First-principles data

InGaSSe (Cm) | r2SCAN+D3(BJ) | mean electron mass: 0.15 m_e
Y3Sc2AlN6 (P4/mmm) | HLE17 | mean electron mass: 0.31 m_e
AgAlSiS4 (I-4) | PBEsol+SOC | mean electron mass: 0.30 m_e
triclinic Ag2GaBTeSe3 (P1) | DFT (PBEsol) | mean electron mass: 0.10 m_e
rhombohedral GeCd2Zn3O6 (R3) | DFT (PBEsol) | mean electron mass: 1.90 m_e
rhombohedral ordered Sn0.5Ge0.5Se0.5Te0.5 (R3m) | DFT (PBEsol) (remark: doubtful: the gap is so narrow that the bands may be inverted) | mean electron mass: 0.12 m_e
monoclinic Zn2ZrO4 (C2/m) | DFT (PBEsol) | mean electron mass: 0.37 m_e
Cd5STeSe3 (P1) | BEEF-vdW | mean electron mass: 0.06 m_e